| Crystal | Case | Method | Remark | Result |
|---|---|---|---|---|
| Ge(110):H (1 H per top Ge) | etch step (*Ge)(*GeH)GeF2 + F2(g) → (*GeH)GeF3 + *GeF (F2 breaking the Ge-Ge back bond; once the site has reacted with 1 HF), cell area 1.36 nm² | rev-vdW-DF2//r2SCAN+rVV10 | not checked against measurements | energy of the product state with respect to the non-interacting reactants -6.29 eV |
| surface reaction CH$_{3}$OH* → CH$_{3}$O* + H* on the (211) face of rhodium at an initial methylcyclopentadienyl (MeCp) coverage of 1.7 nm⁻² | supercell area of 1.78 nm² | rev-vdW-DF2 | not checked against measurements; the layer has a lower arrangement that the search missed | reaction energy E$_{rxn}$, non-interacting separate adsorbates -0.49 eV |